Computed values

Sc4InC2S in P-6m2, (11-20) surface, 5.0 Å film by HSE06 => work function φ 3.3 eV
Fe3N2(001) surface in Pnma, 16.5 Å thick by HSE06 => work function φ 4.4 eV
Pt4Si(100) surface in P4/nmm, 5.9 Å thick by HSE06 => work function φ 5.3 eV
Sn2AuPd3Sb6(0001) surface in R-3, 11.3 Å thick by N12 => work function φ 4.0 eV
FeMnAs(110) surface in F-43m, 3.8 Å thick by PBEsol (remark: doubtful) => work function φ 4.4 eV
MoNiSi in Pnma, (100) surface, 8.9 Å film by SOGGA => work function φ 4.8 eV
Al4Cu2Ir2Ru(100) surface in I-4m2, 6.1 Å thick by HSE12s => work function φ 4.4 eV
Mo2BC in Cmcm, (100) surface, 7.7 Å film by BEEF-vdW => work function φ 4.6 eV
Zr6AlO in R-3, (11-20) surface, 12.5 Å film by r2SCAN+SOC => work function φ 3.6 eV
In2AuNi2(100) surface in P4/mbm, 10.3 Å thick by r²SCAN => work function φ 4.3 eV
ZnRh2Ca2(100) surface in C2/c, 14.1 Å thick by PBEsol => work function φ 3.1 eV
ZnAg2La(11-20) surface in R-3m, 9.1 Å thick by HSE12+SOC => work function φ 3.6 eV
NiCoFe(001) surface in Pnma, 3.7 Å thick by r²SCAN => work function φ 3.9 eV
MoV8(100) surface in I4/mmm, 4.5 Å thick by r²SCAN => work function φ 3.8 eV
VZrHfS6 in R3, two-dimensional structure, 2-layer by PBEsol+SOC => work function φ 5.9 eV
SnRh2(001) surface in Pnma, 8.0 Å thick by HSE06 => work function φ 4.6 eV